Calculated properties

formula & space group & case & measured & method & result \\
\hline
rhombohedral Cr1 S8 Sb3 & R-3m, #166 & - & - & rev-vdW-DF2 & magnetization M 0.12 μB/atom \\
orthorhombic Ge6 Nb2 Ti1 & C222, #21 & - & - & rev-vdW-DF2 & density of states within about 0.4 eV of the Fermi energy 0.339 states/eV per atom \\
CoMg2In2 & P4/mmm & - & - & rVV10 & density of states within about 0.4 eV of the Fermi energy 0.514 states/eV per atom; Γ-point frequency of the computational cell's topmost phonon branch 366.0 cm⁻¹ \\
rock-salt ThN & Fm-3m & (001) surface, 15.4 Å film & ThN (Fm-3m): work function = 3.1 eV & DFT (PBEsol) & WF 1.95 eV \\